## reaction Ru(cymene)(chd)* + O* → Ru(chd)* + cyclo[C(CH(CH3)2)CHCHC(CH3)(O)CHCH]* on Ru(10-15), chd: 1,3-cyclohexadiene, cymene: p-cymene
rev-vdW-DF2 results
remark: the barrier may be far too high, as the path may not begin at the reactant's lowest pose
d(Ru–C) at the transition state for the bond being cleaved: 3.76 Å
carbon-oxygen distance in the activated complex (bond being formed): 1.91 Å
imaginary frequency of the transition state (magnitude, rigid slab): 321 cm⁻¹
Bader charge on the adsorbate in the transition state (net): -1.44 e
zero-point energy contribution to the forward activation barrier: -0.07 eV